1. CuAuAl2Se4 in I-4, no. 82, at 4 gigapascals: HSEsol computed lowest direct bandgap 1.902 eV
2. C4H10Br2CuN10 in P-1, no. 2, at 8 gigapascals: LDA (remark: doubtful) electron effective mass m* 3.26 m0
3. Zr3Pd2Si4 in C2/m, no. 12: PET-OMat-S (machine-learned potential) (remark: without LO-TO splitting) top zone-centre optical mode 425 1/cm
4. PdPt6Au2In3 in P3m1, no. 156: TASK density of states within about 0.4 eV of the Fermi energy 0.355 states/eV per atom
5. InN in P42/mnm: r²SCAN Debye temperature from elastic wave velocities 354.6 K [observed: InN (P63mc): Debye temperature = 660 K (calorimetric, fit over narrow temperature range, heat capacity Debye fit)]
6. Co2Zn2GaSn in Amm2: GGA-PBEsol density of states within about 0.2 eV of the Fermi energy 0.563 states/eV per atom
7. TaMo7 in P4/mmm, no. 123: EAM (force field) bulk modulus K 259 GPa
8. Ba2PtIrSb2 in P-6m2, no. 187: LDA ΔH_f -0.69 eV/atom